Calculated properties

[rev-vdW-DF2] Ta on Mo's site beside O on S's site in free-standing monolayer 2H-MoS2 (remark: not checked against measurements): binding energy (positive if they attract) (between neutral defects) = 0.35 eV